First-principles data

According to rVV10, monoclinic PdTeSe4 in C2/m has a crystal density of 6.037 g/cm^3, an average nearest-neighbour interatomic distance of 2.636 Å, a lattice parameter along the a axis of 11.74 Å, a b of 3.894 Å, a unit-cell parameter c of 6.750 Å and a lattice parameter β (conventional cell) of 101.4 degrees.